{"formula": "gas-phase dissociation Me2CO⁺ → CH3CO⁺ + CH3", "case": "parent molecule: acetone", "xc": "ωB97M-V//ωB97X-D3(BJ)", "remark": "not checked against measurements", "ΔE of dissociation at 0 K [eV]": 0.96}